Calculated properties

| formula | space group | system | theory | remark | density of states N(E) averaged over approximately EF ± 0.4 eV [states/eV per atom] |
|---|---|---|---|---|---|
| HfPd14Ag | P4/mmm | neutral Hf antisite on the Pd site (HfPd) (site 2 of 5), 32 atoms per supercell | r2SCAN-L | doubtful | 0.921 |